When a Ti atom (in C4H13N2OTi; bonded to O and 2 N, and to 2 O of the surface) of the adsorbed product of the step O-Ti(NMe2)3* + H2O → O-Ti(NMe2)2(OH)* + HNMe2 (earlier: Ti(NMe2)4 binds at O-H and loses NMe2 as HNMe2) on am-InGaZnO4 with a surface OH concentration of 6.9 per nm² (adsorbed at an areal density of 0.86/nm²) is calculated with r2SCAN+rVV10 (remark: one small patch, and a learned potential made the glass; the surface is metastable, as it has a lower form; the product may have lower forms), the bond distance R(Ti–O) is 1.85 Å, the length of the shortest titanium–nitrogen bond is 1.88 Å, the longest Ti–N bond is 2.19 Å, the min. Ti-O bond length (to surface) is 1.93 Å, the maximum bond length r_max(Ti–O_surf) is 1.99 Å and the height z (z = 0 at the top heavy atom of the adsorbate-free surface) is 0.6 Å.